Task: estimate the r2SCAN+rVV10 result for the reaction Si-O + HCl → Si-Cl + H-O of one molecule with one Si-O bond in densified amorphous SiO2 (at one 1.64 Å bond picked for a low transition state, with the attacked Si bonded to 4 O, and the leaving O to 2 Si at an angle of 133° to the bond, in the product) (remark: the glass is a bond-switching model).
Answer: partial charge of the attacked silicon from Bader analysis 3.18 e, atoms-in-molecules (AIM) net charge of the leaving oxygen -1.49 e, partial charge (Bader) on the molecule's Cl -0.74 e and atoms-in-molecules (AIM) net charge of the transferred hydrogen 0.68 e

Q: What does r2SCAN-D4//ωB97X-D3(BJ) give for the gas-phase dissociative electron attachment e⁻ + FeCpEt(CO)2 → FeCpEt(CO)⁻ (rearranged) + CO (remark: not checked against measurements; the double hybrid and the other functionals disagree)?
A: The thermochemical threshold at 0 K is 0.60 eV.

Q: What does LAK on r2SCAN geometries give for an O atom (bonded to 3 Ga at 1.83 to 2.30 Å) in amorphous In-Ga-O with In:Ga = 1:5 (defect-free, melt-quenched sample 6) (remark: such values missed their lab check; a learned potential made the glass)?
A: The ¹⁷O quadrupolar coupling constant C_Q is 5.24 MHz.

Q: What does HSE06 give for Cl adatom on free-standing monolayer 2H-WTe2 (remark: not checked against measurements)?
A: The binding energy of the free neutral atom to the sheet (positive if bound) is 1.05 eV.

Task: estimate the r2SCAN+rVV10 result for one NO molecule in amorphous TiSi2O6 (at one cell's lowest site, centred 2.49 Å from the nearest atom of the undisturbed glass, closest contact N to Ti 2.73 Å, at rest) (remark: a learned potential made the glass; bonds of the glass change; the search can miss sites where the gas takes an electron or reacts; counted from a lower form of the glass).
Answer: ω_harm of the guest (highest mode, fixed host) 1980 cm-1, harmonic wavenumber ν̃ of the 2nd highest guest mode in a rigid glass matrix 210 cm-1, rigid-host harmonic frequency ω of guest mode 3 (in descending order of frequency) 200 cm-1, 4th highest guest harmonic frequency in the frozen-host approximation 110 cm-1, 5th highest guest harmonic frequency in the frozen-host approximation 90 cm-1 and 6th highest guest harmonic frequency in the frozen-host approximation 50 cm-1

Task: estimate the CCSD(T)//ωB97X-D3(BJ) result for the gas-phase DEA channel WCl4(OH) + e⁻ → WCl4⁻ + OH (remark: not checked against measurements).
Answer: thermochemical threshold at 0 K 1.28 eV

Q: What does optB88-vdW//rev-vdW-DF2 give for Al(CH3)3 on Al-terminated γ-TiAl(110) with 6.6 I nm⁻² preadsorbed (1.37 nm² of surface per periodic cell) (remark: the same calculation in rev-vdW-DF2 missed its lab check on clean surfaces; the surface itself rearranges; may include a further rebuilding of the surface)?
A: The E_ads (negative if bound) is -0.66 eV.

Task: estimate the PBE0-D3(BJ)//ωB97X-D3(BJ) result for the gas-phase dissociation Cu(acac)(thf) → Cu(acac) + THF (acac: acetylacetonato, thf: tetrahydrofuran) (remark: not checked against measurements).
Answer: BDE at 0 K 0.86 eV

Task: estimate the r2SCAN result for a Ga atom (bonded to 4 O; 3.61 Å from the defect) at interstitial H (charge +1; as a hydroxyl; nearest metals Ga at 2.5 Å, Zn at 2.6 Å, In at 3.0 Å, Zn at 3.0 Å and Zn at 3.1 Å) in amorphous In-Ga-Zn-O (In:Ga:Zn = 1:3:6) (remark: such values missed their lab check; a learned potential made the glass).
Answer: ⁷¹Ga QCC (C_Q) 17.8 MHz and quadrupole asymmetry parameter η 0.70

Task: estimate the PBEsol at r2SCAN's lattice result for the La-C pair (La_{Al}–C_{Al}) in alpha-Al2O3 (charge +2, C1 symmetry, local vibrational mode: the highest of 3) (remark: its lab check passed, but had no case like this).
Answer: harmonic wavenumber 1428 cm-1

Task: estimate the HSE06 result for Ca on Al's site next to Ti on Al's site in wurtzite AlN (space group P63mc) (in its lowest form at each charge) (remark: not checked against measurements).
Answer: change in defect formation energy at -1.5% volumetric strain under hydrostatic deformation, charge state 0 293 meV, change in defect formation energy at +1.5% volumetric strain under hydrostatic deformation, charge state 0 -287 meV, change in defect formation energy at -2% biaxial strain in the (001) plane for charge state 0 712 meV, change in defect formation energy at +2% biaxial strain in the (001) plane for charge state 0 -749 meV, change in defect formation energy at -1% strain under uniaxial stress along [100] for charge state 0, most favorable orientation 121 meV and change in defect formation energy at +1% strain under uniaxial stress along [100] for charge state 0, most favorable orientation -137 meV

Q: What does HSE06 give for O interstitial near the amorphous HfO2/amorphous In3GaZn2O8 interface (a-In3GaZn2O8, 0.3 Å from interface 2, neighbours 1 Hf + 1 In + 1 O at q = 0, 2 Hf + 1 In at q = -2) (remark: one site in one model; not converged with the cell's size; its depth differs with its charge; this method missed its lab check)?
A: The U_eff (q = -1) is -1.33 eV.